Q: What does MS1 give for the $\mathrm{C_{i}}$[0] defect in Ca6 Nb1 O8 in I4/mmm (30-atom cell, from the pure elements) (remark: doubtful: it includes the strain energy of another functional's geometry)?
A: The E$_f$ is 1.1 eV.

Task: estimate the HSE06+D3(BJ) result for the $\mathrm{V_{Se}}$[0] defect (site 4 of 4) in Hf1 Pt3 Se8 in P$\bar{3}$m1 (36-atom cell, from the pure elements) (remark: doubtful: it includes the strain energy of another functional's geometry).
Answer: E$_f$ 2.5 eV

Q: What does PET-OMat-S (machine-learned potential) give for the $\mathrm{V_{Al}}$[0] defect (site 2 of 2) in Al2 Be1 Te4 in I$\bar{4}$ (35-atom cell, from the pure elements)?
A: The E$_f$ is 2.4 eV.

Task: estimate the PET-MAD-S 1.6 (machine-learned potential) result for the $\mathrm{V_{Nb}}$[0] defect (site 3 of 3) in Ge7 Nb10 in P$\bar{3}$1m (34-atom cell, Nb-rich).
Answer: E$_f$ 1.8 eV

Q: What does rVV10 give for the $\mathrm{V_{Cl}}$[0] defect (site 1 of 3) in ordered BeCl$_{1.5}$I$_{0.5}$ in Cm (36-atom cell, from the pure elements)?
A: The E$_f$ is 4.3 eV.

Q: What does BLYP give for the $\mathrm{V_{In}}$[0] defect in Ba3 Cl1 In1 Se4 in I4/mcm (36-atom cell, from the pure elements) (remark: doubtful: it includes the strain energy of another functional's geometry)?
A: The E$_f$ is 3.1 eV.

Task: estimate the MS1 result for a neutral W vacancy (site 2 of 2) in CuInW2O8 in P2 (24-atom cell, from the pure elements) (remark: doubtful: it includes the strain energy of another functional's geometry).
Answer: E$_f$ 10.8 eV

Task: estimate the LDA result for the $\mathrm{V_{Cd}}$[0] defect (site 2 of 2) in As4 Cd2 Ge1 Sn1 in I$\bar{4}$ (32-atom cell, from the pure elements) (remark: doubtful).
Answer: E$_f$ 2.0 eV

Q: What does PET-OMat-S (machine-learned potential) give for a neutral Zn vacancy (site 1 of 5) in MgZn5S2Se4 in Cm (24-atom cell, from the pure elements)?
A: The E$_f$ is 3.4 eV.

Task: estimate the r2SCAN result for the $\mathrm{V_{W}}$[0] defect in Mo5 N6 W1 in R32 (48-atom cell, from the pure elements).
Answer: E$_f$ -1.6 eV

Q: What does r2SCAN give for the $\mathrm{V_{Zr}}$[0] defect (8-fold site) in Ge3 O1 Zr5 in P6$_3$/mcm (36-atom cell, from the pure elements)?
A: The E$_f$ is 2.5 eV.

Task: estimate the HSE06 result for the $\mathrm{V_{Pd}}$[0] defect in Ba4 Br2 Pd1 Pt1 in P2/m (32-atom cell, from the pure elements) (remark: doubtful: it includes the strain energy of another functional's geometry).
Answer: E$_f$ 1.4 eV